PtS (platinum monosulfide) (space group P4₂/mmc, No. 131), tin substitutional on platinum, 1 of 16 replaced / r2SCAN / a-axis length: 3.520 Å / c: 6.157 Å / average distance from the dopant site to its 4 nearest neighbors: 2.606 Å / change in average atomic volume: 2.154 %
Ta₂Si (ditantalum silicide) (space group I4/mcm, No. 140), palladium substitutional on tantalum, 1 of 16 replaced / r2SCAN / a-axis length: 6.159 Å / c: 5.033 Å / average distance from the dopant site to its 15 nearest neighbors: 3.012 Å / change in average atomic volume: -0.611 %